According to PBEsol, Ba₂SrAu₆(101̄0) surface (space group P6/mmm) (14.3 Å thin film) has a mean density of states in a window of roughly ±0.2 eV centred on EF of 0.272 states/eV per atom.